Relaxed structures from a DFT study of atomic I adsorbed on Si-terminated tetragonal WSi2(112) precovered with 4.8 CH3 per nm²

They can include metastable forms and reference structures, such as a clean host or a free molecule. Learned potentials proposed many of the starting structures, and made any amorphous part.

A slab (C6H18ISi60W24), relaxed in rev-vdW-DF2 with the first 48 atoms held:
109
Lattice="12.8777 0 0 -3.2607 9.6582 0 0 0 25" pbc="T T F"
Si 3.079 3.092 6
Si 9.518 3.092 6
Si -0.154 6.311 6
Si 6.285 6.311 6
Si 3.051 9.531 6
Si 9.49 9.531 6
Si 5.51 2.3 6.67
Si 11.949 2.3 6.67
Si 2.276 5.519 6.67
Si 8.715 5.519 6.67
Si -0.957 8.739 6.67
Si 5.482 8.739 6.67
W 1.479 1.485 7.322
W 7.918 1.485 7.322
W 4.685 4.705 7.322
W 11.124 4.705 7.322
W 1.451 7.924 7.322
W 7.89 7.924 7.322
Si 3.887 0.671 7.973
Si 10.326 0.671 7.973
Si 0.654 3.89 7.973
Si 7.093 3.89 7.973
Si 3.86 7.109 7.973
Si 10.299 7.109 7.973
Si 3.085 3.098 8.643
Si 9.524 3.098 8.643
Si -0.148 6.317 8.643
Si 6.29 6.317 8.643
Si 3.057 9.537 8.643
Si 9.496 9.537 8.643
W 5.493 2.283 9.294
W 11.932 2.283 9.294
W 2.26 5.503 9.294
W 8.699 5.503 9.294
W -0.973 8.722 9.294
W 5.465 8.722 9.294
Si 1.462 1.468 9.946
Si 7.901 1.468 9.946
Si 4.668 4.688 9.946
Si 11.107 4.688 9.946
Si 1.435 7.907 9.946
Si 7.874 7.907 9.946
Si 3.893 0.676 10.616
Si 10.332 0.676 10.616
Si 0.66 3.896 10.616
Si 7.099 3.896 10.616
Si 3.866 7.115 10.616
Si 10.304 7.115 10.616
W 6.286 6.317 11.243
W 3.095 3.098 11.268
W 9.529 3.077 11.268
W -0.145 6.32 11.252
W 3.054 9.536 11.254
W 9.477 9.54 11.28
Si 5.517 2.301 11.907
Si 11.935 2.289 11.9
Si 2.284 5.504 11.892
Si 8.682 5.514 11.916
Si -0.941 8.736 11.885
Si 5.41 8.795 11.873
Si 7.999 7.867 12.628
Si 4.708 4.717 12.682
Si 1.473 1.46 12.807
Si 7.88 1.451 12.835
Si 11.113 4.677 12.771
Si 1.427 7.893 12.765
W 3.912 0.679 13.132
W 0.675 3.907 13.116
W 10.35 7.124 13.138
W 7.116 3.913 13.168
W 3.854 7.097 13.154
W 10.363 0.714 13.265
Si 9.514 3.071 13.846
Si 3.075 3.062 13.865
Si -0.18 6.262 13.851
Si 3.016 9.42 13.893
Si 9.519 9.47 13.885
Si 6.079 8.002 14.016
Si -0.633 2.238 14.518
Si 5.704 2.152 14.526
Si 8.979 5.403 14.525
Si 2.227 5.593 14.52
Si -0.851 8.759 14.515
Si 5.945 5.712 14.585
I 9.617 0.065 16.065
C 5.739 2.014 16.427
C -0.515 2.343 16.413
C 9.093 5.424 16.427
C 2.065 5.592 16.427
C 5.542 5.617 16.44
C -0.875 8.731 16.417
H 4.719 4.908 16.598
H 0.512 2.662 16.654
H 10.163 5.413 16.692
H 1.002 5.524 16.706
H 2.158 0.084 16.793
H 5.217 1.102 16.753
H 6.788 1.966 16.761
H 11.672 3.119 16.782
H 8.659 6.355 16.824
H 5.224 6.6 16.818
H -1.62 8.024 16.809
H 0.123 8.448 16.787
H 12.141 1.399 16.929
H 5.266 2.883 16.905
H 8.598 4.559 16.893
H 2.584 4.728 16.868
H 2.494 6.512 16.852
H 6.409 5.272 17.02

A slab (C6H18ISi60W24), relaxed in rev-vdW-DF2 with the first 48 atoms held:
109
Lattice="12.8777 0 0 -3.2607 9.6582 0 0 0 25" pbc="T T F"
Si 3.079 3.092 6
Si 9.518 3.092 6
Si -0.154 6.311 6
Si 6.285 6.311 6
Si 3.051 9.531 6
Si 9.49 9.531 6
Si 5.51 2.3 6.67
Si 11.949 2.3 6.67
Si 2.276 5.519 6.67
Si 8.715 5.519 6.67
Si -0.957 8.739 6.67
Si 5.482 8.739 6.67
W 1.479 1.485 7.322
W 7.918 1.485 7.322
W 4.685 4.705 7.322
W 11.124 4.705 7.322
W 1.451 7.924 7.322
W 7.89 7.924 7.322
Si 3.887 0.671 7.973
Si 10.326 0.671 7.973
Si 0.654 3.89 7.973
Si 7.093 3.89 7.973
Si 3.86 7.109 7.973
Si 10.299 7.109 7.973
Si 3.085 3.098 8.643
Si 9.524 3.098 8.643
Si -0.148 6.317 8.643
Si 6.29 6.317 8.643
Si 3.057 9.537 8.643
Si 9.496 9.537 8.643
W 5.493 2.283 9.294
W 11.932 2.283 9.294
W 2.26 5.503 9.294
W 8.699 5.503 9.294
W -0.973 8.722 9.294
W 5.465 8.722 9.294
Si 1.462 1.468 9.946
Si 7.901 1.468 9.946
Si 4.668 4.688 9.946
Si 11.107 4.688 9.946
Si 1.435 7.907 9.946
Si 7.874 7.907 9.946
Si 3.893 0.676 10.616
Si 10.332 0.676 10.616
Si 0.66 3.896 10.616
Si 7.099 3.896 10.616
Si 3.866 7.115 10.616
Si 10.304 7.115 10.616
W 6.283 6.309 11.225
W 3.06 9.537 11.248
W 3.088 3.101 11.265
W 9.523 3.099 11.255
W -0.147 6.32 11.255
W 9.493 9.54 11.259
Si 5.51 2.31 11.906
Si 11.95 2.305 11.887
Si 2.29 5.514 11.901
Si 8.685 5.519 11.907
Si -0.958 8.744 11.885
Si 5.471 8.723 11.89
Si 4.718 4.737 12.749
Si 7.874 7.886 12.734
Si 1.45 1.464 12.826
Si 7.893 1.452 12.819
Si 11.088 4.683 12.793
Si 1.424 7.897 12.784
W 3.907 0.684 13.131
W 10.358 0.684 13.134
W 0.668 3.916 13.132
W 10.31 7.136 13.135
W 7.125 3.916 13.152
W 3.875 7.138 13.155
Si 3.064 3.072 13.859
Si 9.48 3.053 13.862
Si -0.21 6.285 13.853
Si 3.018 9.471 13.857
Si 9.451 9.496 13.865
Si 5.769 8.546 14.415
Si 5.662 2.222 14.538
Si 11.96 2.395 14.514
Si 2.209 5.648 14.531
Si 8.678 5.646 14.509
Si 6.056 6.034 14.451
Si -0.93 8.811 14.51
H 4.828 4.706 16.105
C 5.513 5.558 16.218
C 5.666 1.995 16.429
C 11.999 2.381 16.41
C 8.967 5.561 16.392
C 2.044 5.658 16.432
C -0.954 8.8 16.411
H 10.055 5.504 16.558
H 4.947 1.214 16.719
H 6.677 1.67 16.729
H 0.147 2.161 16.748
H 1.036 5.33 16.727
H 4.978 6.374 16.721
H 2.106 0.161 16.779
H 11.305 1.64 16.832
H 11.729 3.383 16.781
H 2.226 6.675 16.814
H -1.718 8.117 16.808
H 0.036 8.493 16.785
H 8.487 4.689 16.86
H 2.779 4.986 16.897
H 6.355 5.247 16.851
H 8.596 6.482 16.871
I 5.741 9.14 16.93
H 5.43 2.922 16.966

A slab (C6H18ISi60W24), relaxed in rev-vdW-DF2 with the first 48 atoms held:
109
Lattice="12.8777 0 0 -3.2607 9.6582 0 0 0 25" pbc="T T F"
Si 3.079 3.092 6
Si 9.518 3.092 6
Si -0.154 6.311 6
Si 6.285 6.311 6
Si 3.051 9.531 6
Si 9.49 9.531 6
Si 5.51 2.3 6.67
Si 11.949 2.3 6.67
Si 2.276 5.519 6.67
Si 8.715 5.519 6.67
Si -0.957 8.739 6.67
Si 5.482 8.739 6.67
W 1.479 1.485 7.322
W 7.918 1.485 7.322
W 4.685 4.705 7.322
W 11.124 4.705 7.322
W 1.451 7.924 7.322
W 7.89 7.924 7.322
Si 3.887 0.671 7.973
Si 10.326 0.671 7.973
Si 0.654 3.89 7.973
Si 7.093 3.89 7.973
Si 3.86 7.109 7.973
Si 10.299 7.109 7.973
Si 3.085 3.098 8.643
Si 9.524 3.098 8.643
Si -0.148 6.317 8.643
Si 6.29 6.317 8.643
Si 3.057 9.537 8.643
Si 9.496 9.537 8.643
W 5.493 2.283 9.294
W 11.932 2.283 9.294
W 2.26 5.503 9.294
W 8.699 5.503 9.294
W -0.973 8.722 9.294
W 5.465 8.722 9.294
Si 1.462 1.468 9.946
Si 7.901 1.468 9.946
Si 4.668 4.688 9.946
Si 11.107 4.688 9.946
Si 1.435 7.907 9.946
Si 7.874 7.907 9.946
Si 3.893 0.676 10.616
Si 10.332 0.676 10.616
Si 0.66 3.896 10.616
Si 7.099 3.896 10.616
Si 3.866 7.115 10.616
Si 10.304 7.115 10.616
W 3.085 3.102 11.277
W 9.529 3.103 11.265
W -0.148 6.305 11.267
W 6.285 6.31 11.274
W 3.054 9.536 11.257
W 9.497 9.54 11.264
Si 5.514 2.291 11.893
Si 11.948 2.311 11.895
Si 8.721 5.511 11.886
Si -0.943 8.742 11.887
Si 5.475 8.745 11.882
Si 2.251 5.513 11.994
Si 4.729 4.669 12.604
Si 7.859 7.912 12.746
Si 1.449 1.465 12.751
Si 7.895 1.452 12.772
Si 11.081 4.677 12.834
Si 1.469 7.923 12.806
W 3.906 0.721 13.146
W 10.338 0.684 13.126
W 7.125 3.897 13.145
W 10.283 7.14 13.129
W 0.639 3.847 13.194
W 3.927 7.132 13.151
Si -0.297 6.502 13.809
Si 9.48 3.034 13.875
Si 3.045 3.069 13.882
Si 6.301 6.269 13.867
Si 3.053 9.462 13.867
Si 9.449 9.479 13.858
Si 5.748 2.171 14.524
Si 11.992 2.2 14.523
Si 8.765 5.569 14.509
Si 5.652 8.71 14.51
Si -1.015 8.947 14.525
Si 3.554 5.306 14.78
I 0.64 5.155 15.887
C 5.813 2.042 16.426
C 11.897 2.067 16.424
C 8.796 5.519 16.412
C 5.665 8.716 16.414
C -1.023 8.871 16.427
C 4.097 5.166 16.603
H 11.331 1.163 16.692
H 6.793 1.615 16.695
H 5.196 5.2 16.666
H 8.702 0.076 16.772
H 2.035 0.221 16.823
H 5.022 1.379 16.809
H 8.107 4.76 16.813
H 9.819 5.294 16.753
H 8.517 6.509 16.81
H 4.938 8.016 16.846
H -1.78 8.172 16.811
H 6.676 8.454 16.769
H -0.03 8.558 16.786
H 0.028 2.005 16.865
H 11.388 2.941 16.858
H 5.73 3.024 16.908
H 3.736 4.247 17.085
H 3.694 6.035 17.145

A slab (C6H18ISi60W24), relaxed in rev-vdW-DF2 with the first 48 atoms held:
109
Lattice="12.8777 0 0 -3.2607 9.6582 0 0 0 25" pbc="T T F"
Si 3.079 3.092 6
Si 9.518 3.092 6
Si -0.154 6.311 6
Si 6.285 6.311 6
Si 3.051 9.531 6
Si 9.49 9.531 6
Si 5.51 2.3 6.67
Si 11.949 2.3 6.67
Si 2.276 5.519 6.67
Si 8.715 5.519 6.67
Si -0.957 8.739 6.67
Si 5.482 8.739 6.67
W 1.479 1.485 7.322
W 7.918 1.485 7.322
W 4.685 4.705 7.322
W 11.124 4.705 7.322
W 1.451 7.924 7.322
W 7.89 7.924 7.322
Si 3.887 0.671 7.973
Si 10.326 0.671 7.973
Si 0.654 3.89 7.973
Si 7.093 3.89 7.973
Si 3.86 7.109 7.973
Si 10.299 7.109 7.973
Si 3.085 3.098 8.643
Si 9.524 3.098 8.643
Si -0.148 6.317 8.643
Si 6.29 6.317 8.643
Si 3.057 9.537 8.643
Si 9.496 9.537 8.643
W 5.493 2.283 9.294
W 11.932 2.283 9.294
W 2.26 5.503 9.294
W 8.699 5.503 9.294
W -0.973 8.722 9.294
W 5.465 8.722 9.294
Si 1.462 1.468 9.946
Si 7.901 1.468 9.946
Si 4.668 4.688 9.946
Si 11.107 4.688 9.946
Si 1.435 7.907 9.946
Si 7.874 7.907 9.946
Si 3.893 0.676 10.616
Si 10.332 0.676 10.616
Si 0.66 3.896 10.616
Si 7.099 3.896 10.616
Si 3.866 7.115 10.616
Si 10.304 7.115 10.616
W 3.093 3.108 11.248
W 9.525 3.099 11.247
W -0.15 6.321 11.248
W 9.488 9.528 11.248
W 6.293 6.323 11.262
W 3.06 9.539 11.251
Si 5.51 2.303 11.881
Si 11.97 2.275 11.891
Si 2.277 5.523 11.882
Si 8.714 5.531 11.899
Si 5.491 8.739 11.898
Si -0.985 8.762 11.892
Si 7.893 1.457 12.787
Si 4.663 4.687 12.796
Si 11.097 4.678 12.778
Si 1.415 7.898 12.784
Si 7.904 7.94 12.788
Si 1.384 1.39 12.965
W 3.909 0.695 13.126
W 0.678 3.911 13.126
W 7.112 3.906 13.133
W 3.872 7.134 13.136
W 10.349 0.704 13.153
W 10.33 7.133 13.156
Si 3.037 3.047 13.837
Si 9.466 3.068 13.84
Si -0.176 6.255 13.85
Si 6.26 6.296 13.86
Si 3.008 9.499 13.851
Si 9.393 9.432 14.173
Si 5.559 2.34 14.506
Si 11.908 2.458 14.505
Si 8.776 5.531 14.537
Si 2.329 5.557 14.509
Si -0.779 8.684 14.505
Si 5.456 8.844 14.532
C 5.547 2.328 16.406
C 11.849 2.846 16.364
H -1.18 3.936 16.443
C 8.715 5.318 16.427
C 2.323 5.519 16.409
H 0.703 8.512 16.444
C -0.391 8.639 16.366
C 5.253 8.818 16.423
H 8.272 4.345 16.683
H 4.321 8.303 16.7
H 8.495 0.192 16.808
H 4.806 1.623 16.81
H 6.548 2.05 16.775
H -0.068 2.592 16.837
H 5.322 3.342 16.775
H 1.617 4.774 16.803
H 3.338 5.28 16.767
H 2.053 6.513 16.801
I 9.022 9.042 16.803
H -0.664 9.594 16.837
H 11.046 2.315 16.893
H 9.727 5.388 16.853
H 8.114 6.124 16.871
H -0.904 7.826 16.897
H 6.11 8.31 16.887

A slab (C6H18ISi60W24), relaxed in rev-vdW-DF2 with the first 48 atoms held:
109
Lattice="12.8777 0 0 -3.2607 9.6582 0 0 0 25" pbc="T T F"
Si 3.079 3.092 6
Si 9.518 3.092 6
Si -0.154 6.311 6
Si 6.285 6.311 6
Si 3.051 9.531 6
Si 9.49 9.531 6
Si 5.51 2.3 6.67
Si 11.949 2.3 6.67
Si 2.276 5.519 6.67
Si 8.715 5.519 6.67
Si -0.957 8.739 6.67
Si 5.482 8.739 6.67
W 1.479 1.485 7.322
W 7.918 1.485 7.322
W 4.685 4.705 7.322
W 11.124 4.705 7.322
W 1.451 7.924 7.322
W 7.89 7.924 7.322
Si 3.887 0.671 7.973
Si 10.326 0.671 7.973
Si 0.654 3.89 7.973
Si 7.093 3.89 7.973
Si 3.86 7.109 7.973
Si 10.299 7.109 7.973
Si 3.085 3.098 8.643
Si 9.524 3.098 8.643
Si -0.148 6.317 8.643
Si 6.29 6.317 8.643
Si 3.057 9.537 8.643
Si 9.496 9.537 8.643
W 5.493 2.283 9.294
W 11.932 2.283 9.294
W 2.26 5.503 9.294
W 8.699 5.503 9.294
W -0.973 8.722 9.294
W 5.465 8.722 9.294
Si 1.462 1.468 9.946
Si 7.901 1.468 9.946
Si 4.668 4.688 9.946
Si 11.107 4.688 9.946
Si 1.435 7.907 9.946
Si 7.874 7.907 9.946
Si 3.893 0.676 10.616
Si 10.332 0.676 10.616
Si 0.66 3.896 10.616
Si 7.099 3.896 10.616
Si 3.866 7.115 10.616
Si 10.304 7.115 10.616
W 9.522 3.102 11.249
W 6.279 6.304 11.232
W 3.058 9.539 11.246
W 9.51 9.552 11.242
W 3.086 3.103 11.259
W -0.146 6.32 11.257
Si 5.504 2.316 11.883
Si 11.948 2.301 11.881
Si 2.288 5.517 11.898
Si 8.68 5.548 11.891
Si -0.959 8.74 11.883
Si 5.509 8.706 11.889
Si 1.454 1.465 12.795
Si 7.9 1.457 12.763
Si 4.712 4.742 12.786
Si 11.088 4.678 12.785
Si 1.427 7.899 12.79
W 3.909 0.691 13.135
W 10.347 0.686 13.128
W 0.665 3.914 13.136
W 3.882 7.146 13.146
W 10.314 7.128 13.134
Si 7.747 7.779 13.055
W 7.129 3.913 13.155
Si 3.047 3.079 13.849
Si 3.014 9.501 13.843
Si 9.435 9.477 13.823
Si 9.498 3.035 13.85
Si -0.196 6.281 13.861
Si 6.144 6.173 14.327
Si 5.598 2.285 14.468
Si 11.984 2.351 14.507
Si 8.84 5.479 14.499
Si 2.266 5.616 14.524
Si -0.92 8.789 14.509
Si 5.476 8.832 14.491
C 5.899 5.939 16.217
C 11.988 2.314 16.408
C 9.104 5.443 16.385
C 2.17 5.539 16.424
C -0.927 8.782 16.407
C 5.465 9.124 16.371
H 8.493 0.531 16.528
H 6.06 4.887 16.492
H 4.88 6.229 16.5
H 10.172 5.229 16.556
H 1.247 5.035 16.745
H 2.085 0.133 16.774
H 11.254 1.599 16.808
H 0.117 2.037 16.76
H -1.118 3.319 16.798
H 3.03 4.976 16.822
H 8.89 6.432 16.82
H 2.194 6.557 16.846
H 6.599 6.555 16.798
H -1.646 8.056 16.813
H 0.085 8.541 16.773
H 6.463 8.924 16.79
H 8.494 4.681 16.89
H 4.719 8.518 16.904
I 5.482 2.039 17.025

A slab (C6H18Si60W24), relaxed in rev-vdW-DF2 with the first 48 atoms held:
108
Lattice="12.8777 0 0 -3.2607 9.6582 0 0 0 25" pbc="T T F"
Si 3.079 3.092 6
Si 9.518 3.092 6
Si -0.154 6.311 6
Si 6.285 6.311 6
Si 3.051 9.531 6
Si 9.49 9.531 6
Si 5.51 2.3 6.67
Si 11.949 2.3 6.67
Si 2.276 5.519 6.67
Si 8.715 5.519 6.67
Si -0.957 8.739 6.67
Si 5.482 8.739 6.67
W 1.479 1.485 7.322
W 7.918 1.485 7.322
W 4.685 4.705 7.322
W 11.124 4.705 7.322
W 1.451 7.924 7.322
W 7.89 7.924 7.322
Si 3.887 0.671 7.973
Si 10.326 0.671 7.973
Si 0.654 3.89 7.973
Si 7.093 3.89 7.973
Si 3.86 7.109 7.973
Si 10.299 7.109 7.973
Si 3.085 3.098 8.643
Si 9.524 3.098 8.643
Si -0.148 6.317 8.643
Si 6.29 6.317 8.643
Si 3.057 9.537 8.643
Si 9.496 9.537 8.643
W 5.493 2.283 9.294
W 11.932 2.283 9.294
W 2.26 5.503 9.294
W 8.699 5.503 9.294
W -0.973 8.722 9.294
W 5.465 8.722 9.294
Si 1.462 1.468 9.946
Si 7.901 1.468 9.946
Si 4.668 4.688 9.946
Si 11.107 4.688 9.946
Si 1.435 7.907 9.946
Si 7.874 7.907 9.946
Si 3.893 0.676 10.616
Si 10.332 0.676 10.616
Si 0.66 3.896 10.616
Si 7.099 3.896 10.616
Si 3.866 7.115 10.616
Si 10.304 7.115 10.616
W 3.086 3.1 11.259
W 9.524 3.1 11.259
W -0.147 6.319 11.259
W 6.291 6.319 11.259
W 3.058 9.539 11.259
W 9.497 9.539 11.259
Si 5.509 2.301 11.888
Si 11.948 2.301 11.888
Si 2.276 5.521 11.888
Si 8.715 5.521 11.888
Si -0.957 8.74 11.888
Si 5.481 8.74 11.888
Si 1.454 1.462 12.793
Si 7.892 1.462 12.794
Si 4.659 4.682 12.794
Si 11.098 4.681 12.794
Si 1.426 7.901 12.794
Si 7.865 7.901 12.794
W 3.906 0.69 13.139
W 10.345 0.691 13.139
W 0.673 3.91 13.139
W 7.111 3.91 13.139
W 3.878 7.13 13.139
W 10.317 7.129 13.139
Si 3.045 3.06 13.871
Si 9.483 3.06 13.872
Si -0.188 6.279 13.871
Si 6.25 6.279 13.871
Si 3.017 9.499 13.871
Si 9.456 9.499 13.871
Si 11.99 2.35 14.508
Si 5.55 2.35 14.509
Si 2.317 5.57 14.508
Si 8.756 5.569 14.509
Si -0.916 8.789 14.509
Si 5.524 8.788 14.509
C 5.539 2.344 16.412
C 11.98 2.345 16.412
C 2.306 5.562 16.412
C 8.743 5.561 16.412
C -0.925 8.778 16.412
C 5.514 8.781 16.412
H 2.093 0.13 16.781
H 8.525 0.131 16.778
H 4.809 1.627 16.816
H 11.256 1.623 16.817
H 0.11 2.093 16.78
H 6.544 2.083 16.78
H 5.296 3.355 16.778
H 11.73 3.354 16.777
H 1.576 4.846 16.816
H 8.017 4.84 16.814
H 3.311 5.301 16.78
H 9.75 5.307 16.782
H 2.064 6.573 16.779
H 8.493 6.57 16.779
H -1.654 8.06 16.816
H 4.79 8.059 16.817
H 0.081 8.518 16.779
H 6.522 8.528 16.779
